Simulation summary

RPBE on rescaled r²SCAN geometries gives a free-standing [100] NW (diameter 1.6 nm) of NTi [Fm-3m] (90 atoms/cell, cell formula Ti45N45) (remark: not checked against measurements) an energy ΔE above the bulk crystalline phase (T = 0 K) of 0.215 eV atom⁻¹ and an energy relative to bulk, normalised to the nominal surface area (T = 0 K) of 1.43 J m⁻². rev-vdW-DF2 predicts that a 6-atom Nb cluster on α-cristobalite SiO2(101) with 4.9 F per nm² (lowest form found, unreacted with the surface) (remark: the same calculation in r2SCAN+rVV10 missed its lab check; rests on an intact structure that is metastable against reacting with the surface) has an energy gain per atom on clustering of isolated adatoms (positive if clustering is favorable) of 4.31 eV, an energy required to detach a single atom from the cluster onto the bare surface as an isolated adatom of 5.33 eV, a formation energy per atom with respect to bulk metal of 2.58 eV, an energy cost of dividing into two surface-bound clusters with 4 and 2 atoms of 5.59 eV and an energy cost of dividing into two surface-bound clusters with 3 and 3 atoms of 5.65 eV. PBEsol ΔSCF on r²SCAN+rVV10 geometries gives a surface Zr atom (bonded to 6 O, and to C of the adsorbate; 1.2 Å below the adsorbate-free surface's top heavy atom) beside intact adsorbed MgCp2 on ZrO2(-111) (monoclinic, hydroxylated, bridging OH at 4.5 nm⁻²) (0.75 nm⁻² coverage) (remark: its lab check passed, but had no case like this; partly dissociated, with a bond stretched by over 18%; its calibration, in a metal, may not carry over; a bond of the surface opens; less sure, as electrons probably drifted into a level that the hole pulls down; less sure for a transition metal in a compound) a binding energy E_b of the zirconium 3d5/2 level with respect to the vacuum level of the surface without adsorbates (calibrated to one measured line) of 185.89 eV. GGA-PBEsol predicts that monoclinic (P21/c) Hf0.5Zr0.5O2 with Sr on 3.12% of the cation sites and compensating vacancies on 1.56% of the O sites (clamped to the polar phase's (111) plane at -1% biaxial strain, in its own lowest orientation, one quasi-random Zr16Hf15SrO63 cell) (remark: not checked against measurements; the monoclinic phase is strongly distorted) has a total energy difference with respect to the Pca2_1 ferroelectric film of 29.1 meV per formula unit. HSE predicts that an interstitial Fe atom (Fe(i)) in ZB AsGa (charge +2, spin 2, about C3v symmetry, nucleus: As with 4 Ga at 2.51 to 2.52 Å and 1 Fe at 2.61 Å, 2.61 Å from the atom with the most spin) has a site spin magnetisation (Voronoi-cell integration) of 0.057 electrons, a s contribution to the site's PAW-sphere spin magnetisation of 0.002 electrons, an integrated p spin density inside the atomic PAW sphere of 0.034 electrons and an integrated d spin density inside the atomic PAW sphere of -0.002 electrons. HSE gives a pair made of a Si dopant on a Hf site and an Al dopant on a Hf site (SiHf–AlHf) in HfO2 [Pca21] (charge 0, spin 1/2, about C1 symmetry, nucleus: Hf with 7 O at 2.04 to 2.25 Å, 2.25 Å from the atom with the most spin) (remark: a lower, rearranged state exists; the electron may be partly the host's own) a site spin magnetisation (Voronoi-cell integration) of -0.008 electrons, an integrated p spin density inside the atomic PAW sphere of -0.001 electrons and an integrated d spin density inside the atomic PAW sphere of -0.007 electrons. HSE06 on r²SCAN+rVV10 geometries predicts that 6.25 cat.% Sr-doped monoclinic (P21/c) HfO2 with charge-compensating vacancies on 3.12% of the oxygen sites and the dopants filling consecutive cation planes perpendicular to the c axis of the polar phase (unstrained Hf30Sr2O62 supercell) (remark: not checked against measurements) has a highest occupied level relative to that of the polar Pca2_1 phase, aligned at the anions of 0.06 eV and a CBM position referenced to the CBM of the polar Pca21 phase, using anion alignment of 0.13 eV. rev-vdW-DF2 gives the band of the symmetric B-H stretch of BH2 bonded to two Ge (one mode per cell) at the reacting site after the step B2H6(g) → BH3* + BH3(g) (at two bonded surface atoms (bare Ge and bare Ge)) on otherwise H-covered Si(110) (1.3 nm² cell) (remark: not checked against measurements; the product may have lower forms) an infrared intensity per cell for polarization perpendicular to the surface of 15 km/mol. r²SCAN ΔSCF predicts that an O atom (neighbours Ga at 1.94 Å (which has 4 O), Zn at 2.00 Å (5 O), Zn at 2.03 Å (4 O), In at 2.17 Å (5 O); 2.52 Å from the defect) at an O vacancy (charge +2; the missing O was bonded to 1 In, 1 Ga and 2 Zn; nearest metals Ga at 2.2 Å, Zn at 2.2 Å, Zn at 2.3 Å, In at 2.5 Å and Zn at 2.9 Å) in amorphous In-Ga-Zn-O (In:Ga:Zn = 1:3:6) (remark: not checked against measurements; a learned potential made the glass; without the cell's charged background, about 0.2 eV higher per unit of positive charge) has an O 1s core-level shift (CLS) from the mean O binding energy in the pristine film of 0.87 eV. r²SCAN gives an O atom (bonded to 4 In; 3.20 Å from the defect) at interstitial H (charge -1; as a hydroxyl; nearest metals In at 2.5 Å, In at 2.7 Å, In at 2.7 Å, In at 2.7 Å and In at 2.8 Å) in a-In-Ga-O (cation ratio In:Ga = 2:1) (remark: such values missed their lab check; a learned potential made the glass; metals trap two of the electrons, and in HSE06 such forms are almost never as stable as charge +1; includes a lasting rearrangement of the glass) a ¹⁷O quadrupole coupling C_Q (eQV_zz/h) of -3.66 MHz and a quadrupolar asymmetry parameter η_Q of 0.54. harmonic transition-state theory on rev-vdW-DF2 gives Ru(dmpd)2(ads) → Ru(CH3C(CH)CHC(CH2)CH3)(dmpd)(ads) + H(ads) on Ru(10-15) bearing 5.9 NH per square nanometre (1.69 nm² cell, dmpd: 2,4-dimethylpentadienyl) (remark: this method missed its lab check on clean surfaces' barriers; the layer rearranges into a higher form than its reference, and a lower one may exist; the search may have missed a lower arrangement of the layer; may be too fast, as any rise to the separated fragments isn't counted) a 200 °C forward rate constant, log10(k/s⁻¹) of 11.0, a 300 °C forward rate constant, log10(k/s⁻¹) of 11.3, a 400 °C forward rate constant, log10(k/s⁻¹) of 11.6 and a log10 of the reactive sticking probability at 300 °C, assuming no blocking by the layer of 0.0. r²SCAN+rVV10 gives the reaction O(surface) + 1/2 S2(g) → S(surface) + 1/2 O2(g) on previously adsorbate-free (001) face of monoclinic-phase WO3 in which 1.8 oxygen atoms per nm² have been exchanged for sulfur (in-plane supercell area: 1.08 nm2) (remark: not checked against measurements) a mean differential reaction energy over the range from zero to this coverage of 1.78 eV. r²SCAN predicts that Hf-substituted cubic SrTiO3 (Pm-3m) ([Hf] = 6.2×10²⁰ cm⁻³, 3.7% of Ti sites) (neutral dopants arranged periodically, fixed undoped r2SCAN cell, without spin-orbit interaction) (remark: not checked against measurements; forms that distort the whole host were lower) has a zone-folding-corrected conduction-band group velocity relative to the undoped band's, at the Fermi level that one electron per dopant would give of 1.01, a spectral weight of the unfolded conduction band at the hypothetical E_F for n = N_dopant of 83 %, a proportion of conduction-band wavefunction weight on Hf sites at E_F assuming one electron per dopant of 0.2 % and a contribution of the replaced host atom to the conduction band before doping, at the Fermi level for one electron per dopant of 3.6 %. ωB97X-D3(BJ) gives the product complex of the gas-phase reaction CoCp2 + Si(NH2)4 → Co(NH2)Cp + Si(NH2)3(cyclo[CHCHCHCHCH]) (doublet; second reactant: a molecular model of an amino group; surface modeled: silicon nitride) an entropy relative to the separated reactants at 298 K and 1 bar of -174.3 J/(mol K), a bond length d_Co–N of the additional bond between the two reacting species of 1.94 Å, a Co-N MBO (additional reactant–reactant bond) of 0.62, a Σq_Hirshfeld (atoms of reactant 1) of -0.13 e and an excess of spin-up over spin-down electrons on the first reactant's atoms of 0.99. RPBE gives Cl on S's site next to interstitial H in 2H-WS2 [P63/mmc] (2H polytype, at the measured lattice, charge -1, Cs symmetry, local vibrational mode: the 2nd highest of 5) an ω_harm of 1312 cm⁻¹. ωB97M-V/SMD//B3LYP-D4 gives the aqueous oxidation of the Ge-Ge bond of Ge(GeH3)2(OH)-GeH3 (a cluster model of germanium) by H2SO5 (3 further explicit waters, etchant at 1 mol/L, its parts already together, one-step oxidation) (remark: this method missed its lab check; B3LYP-D4 and ωB97M-V disagree, so the saddle may be misplaced; probably too high, as this functional overestimates saddles with a long O-O bond; ωB97M-V's barriers for Ge and SiGe are far above those from measured etch rates) a Δ‡G at 25 °C (greatest increase from the reactants or any preceding local minimum) of 107.7 kJ/mol and a log10 of the pseudo-first-order Eyring rate constant per bond in s⁻¹ at 25 °C and 1 mol/L preassociated etchant of -6.1. HSE predicts that Al on Ga's site near the interface of amorphous Al2O3 on amorphous InGa3Zn2O8 (2.1 Å into the amorphous InGa3Zn2O8 from interface 1, at a site bonded to 4 O, Fermi level at the VBM of amorphous InGa3Zn2O8, against fcc Al and α-Ga) (remark: one site in one model; a hybrid's energy for a metal is a doubtful reference; not checked against measurements) has a formation energy of the 0 charge state of -2.69 eV. DD-RSH-CAM gives an interstitial Si atom (Si(i)) in c-BN (remark: a lower state may be missing; the guest may have taken a host atom's site; this method missed its lab check on levels) a zero-phonon line for electron capture in charge state +2 of 3.51 eV, a relaxation energy for electron capture in charge state +2 of 1.23 eV, a ⟨ħω⟩ (e⁻ capture, initial q = +2) of 82 meV, a lower bound to the Huang-Rhys S factor for electron capture at a centre in charge state +2 of 15.0, a classical barrier for nonradiative electron capture in the +2 charge state of 1.06 eV and an E_em (radiative e⁻ capture, initial charge +2) of 2.28 eV. harmonic transition-state theory on r²SCAN+rVV10//rev-vdW-DF2 gives decomposition of SiH3N(CH3)2* to N(CH3)2* + SiH3* on C54-structured TiSi2(111) with Si termination and a precoverage of 5.9 I/nm² (periodic surface cell of 1.36 square nanometres) (remark: the same calculation in rev-vdW-DF2 missed its lab check on clean surfaces' barriers; an adsorbed state may be short-lived; the layer has a lower arrangement that the search missed; the surface itself rearranges; may be too fast, as any rise to the separated fragments isn't counted) a 200 °C forward rate constant, log10(k/s⁻¹) of 3.5, a 300 °C forward rate constant, log10(k/s⁻¹) of 4.6 and a 400 °C forward rate constant, log10(k/s⁻¹) of 5.3. r²SCAN+rVV10 gives an N atom (bonded to 2 C and Si, and to Mg of the surface) of intact adsorbed SiH3(NMe2) on bare, unpassivated (100) MgO (0.71 nm⁻² coverage) a N-C bond distance of 1.46 Å, a N-Si bond distance of 1.79 Å, a N–Mg bond length to the surface of 2.43 Å and a height z (z = 0 at the top heavy atom of the adsorbate-free surface) of 2.4 Å. HSE06 on r²SCAN+rVV10 geometries gives GaN in the flat-layer P6_3/mmc-type hexagonal structure (planarity imposed), 33.3% of cation sites occupied by Gd (lattice-matched in plane to wurtzite (0001), biaxially strained by -3%, one SQS supercell (Ga32Gd16N48)) (remark: not checked against measurements) an energy relative to the wurtzite film of 402.4 meV per formula unit. r²SCAN predicts that a Zn atom (bonded to 5 O; 3.73 Å from the defect) at an O vacancy holding two H (charge 0; as two H on metals; the missing O was bonded to 2 Ga and 1 Zn; nearest metals Ga at 1.8 Å, Zn at 2.0 Å, Zn at 3.0 Å, Zn at 3.1 Å and Ga at 3.2 Å) in a-Ga-Zn-O (cation ratio Ga:Zn = 1:1) (remark: not checked against measurements; a learned potential made the glass; includes a lasting rearrangement of the glass; with the core hole its sign may differ) has an initial-state Zn 1s binding energy relative to the average for zinc in the defect-free film of -0.22 eV and a Zn 1s binding energy shift without final-state effects, relative to the same atom in the absence of the defect of 0.01 eV. PBEsol on rescaled r²SCAN geometries predicts that fluorine trapped by the silicon vacancy in MoSi2 [I4/mmm] (F with 1 Mo and 4 Si neighbors, incl. vacancy formation, μ_F from HF with H2 released, μ_Si from pure Si) (remark: not checked against measurements; vacancy energies converge slowly with the cell's size in this crystal) has a solution energy without ZPE correction of 3.67 eV and a solution energy including r2SCAN zero-point energy of 3.61 eV. LAK on r²SCAN geometries gives heavily doped BP (F-43m) with 1.56% substitution of B by Ge ([Ge] = 6.7×10²⁰ cm⁻³) (neutral dopants arranged periodically, fixed undoped r2SCAN cell, without spin-orbit interaction) (remark: not checked against measurements) an E_V(doped) − E_V(undoped) with the host cores aligned of -0.016 eV, a Bloch character retained by the valence band edge of 99 %, a percentage contribution of germanium to the valence band maximum (VBM) of 0.9 %, a change in CBM energy due to doping, with the host atom cores as reference of -0.074 eV, a retained spectral weight at the conduction band minimum (CBM) of 97 % and a projection of the CBM state onto Ge of 2.8 %. r²SCAN+rVV10 predicts that a shorted metal-ferroelectric-metal structure of Pca2_1 ZrO2(001) with Mo(110) as top and bottom electrodes (8 cation planes thick, bcc Mo strained to fit the film, abrupt single-domain model, polarization counted from cubic fluorite, with 1 O added for each outermost cation at its top interface, polarized toward the top interface) (remark: not checked against measurements) has a polarisation perpendicular to the film for its central atomic structure at E = 0, relative to Fm-3m fluorite of 53.6 μC/cm2, an electric flux density at the center of the film of 53.7 μC/cm2, a mid-film ε_⊥ (vs. bulk clamped to the film's in-plane lattice) of 0.0 % and a mean bulk cation–anion polar displacement along the out-of-plane direction of 0.29 Å. r²SCAN predicts that Cd diffusion by exchange with a vacancy in NTa2 [P-31m] (Ta sublattice, paired with V_Ta, rich limits at the elemental references or the onset of spontaneous vacancy formation, other compounds not considered) (remark: this method missed its lab check; diffusion in real samples may be far faster) has an activation energy of diffusion with equilibrium vacancies, Ta-rich of 6.06 eV and an activation energy of diffusion with equilibrium vacancies, N-rich of 4.52 eV. r²SCAN predicts that one additional Cl atom incorporated in an amorphous TiN matrix (averaged over cells, highest saddle of the easiest percolating path) (remark: a learned potential made the glass) has a first-neighbour distance of Cl of 2.29 Å and a CN(Cl) of 7.5. optB88-vdW//rev-vdW-DF2 gives SiH3N(CH3)2 adsorbed on Si-terminated PtSi(011) (axes b < a < c) precovered with 3.8 CH2CHCH2 per nm² (periodic surface cell of 1.58 square nanometres) (remark: the same calculation in rev-vdW-DF2 missed its lab check on clean surfaces; it binds differently on the clean surface) an adsorption energy difference from the bare surface (positive if weaker) of 0.82 eV. B3LYP-D4/C-PCM gives the first transition state in the aqueous oxidation of the Ge-Ge bond of Ge(OH)3-GeH3 (a cluster model of germanium) by peracetic acid with HF (3 further explicit waters, etchant at 1 mol/L, its parts already together, multistep oxidation; at this point: Ge-F forms) a Ge–Ge(leaving group) distance of 2.435 Å, an absolute value of the imaginary frequency of 77 cm⁻¹, an internuclear distance of the nascent Ge–F bond of 2.795 Å and an angle between the forming bond and the leaving-group bond of 89 deg. r²SCAN+rVV10 gives the etch step COF2(g) → COF (on 1 Al and 1 O) + F (on 1 Al), with the surface's O-Al parted (COF2 breaking its C-F bond) on clean amorphous Al2O3 surface (lateral cell size: 1.11 nm²) (remark: one patch of a glass that a learned potential made; the adsorbed state is a chemically bound adduct; the path starts from an adduct) a ΔZPE for reactant adsorption of 0.06 eV. HSE gives a pair made of an O vacancy and an Y dopant on a Zr site (VO–YZr) in zircon-type O4SiZr (minimum-energy configuration at every charge state) (remark: not checked against measurements) a variation in defect formation energy with Fermi level at the top of the valence band, charge state -1, isotropic volume change of -1.5% of 86 meV, a variation in defect formation energy with Fermi level at the top of the valence band, charge state -1, isotropic volume change of +1.5% of -97 meV, a ΔE_form (-2% biaxial strain, (001) plane, q = -1, E_F at VBM) of 136 meV, a ΔE_form (+2% biaxial strain, (001) plane, q = -1, E_F at VBM) of -189 meV, a formation energy at -1% strain under [100] uniaxial stress relative to the unstrained crystal, charge state -1, energetically most favourable orientation, Fermi level at the valence band maximum of 21 meV and a formation energy at +1% strain under [100] uniaxial stress relative to the unstrained crystal, charge state -1, energetically most favourable orientation, Fermi level at the valence band maximum of -53 meV. RPBE//rev-vdW-DF2 gives atomic Si adsorbed on Ni-terminated δ-Ni2Si(100) (axes b < a < c) precovered with 13.4 Si per nm² (periodic surface cell of 1.05 square nanometres) (remark: the same calculation in rev-vdW-DF2 missed its lab check on clean surfaces) a formation energy w.r.t. SiH4(g) + H2(g) of 0.04 eV.